First-principles data

compound	space group	case	theory	result
hafnium tungsten nitride HfWN2	P-6m2, #187	chromium-on-tungsten substitution (Cr_W), 1 in every 9 substituted	DFT (PBEsol)	lattice constant a 2.914 Å; lattice constant c 5.810 Å; mean distance from the doped site to its 6 nearest neighbours 2.136 Å; change in volume per atom -0.963 %
Sn3SiGe5C9	P31m, #157	-	DFT (PBEsol)	lattice constant a 5.766 Å; lattice constant c 8.183 Å